Simulation summary

- Al10CuCoW4 [P4/mmm], substitutional Mo impurity at the W site (next to 8 Al and 4 Co), x_Mo = 6.25%: PBEsol+DMFT max. long-lived d moment (PM state) 1.195 μB, max. instantaneous d moment 1.695 μB
- chalcopyrite copper gallium disulfide, substitutional Ti impurity at the Ga site, x_Ti = 10%: PBEsol+DMFT max. long-lived d moment (PM state) 0.993 μB, max. instantaneous d moment 1.545 μB